Q: What does DFT-PBEsol give for Na5AsO4Te (P4/nmm) (remark: doubtful)?
A: The hole effective mass mh* harmonically averaged over directions is 1.804 m0.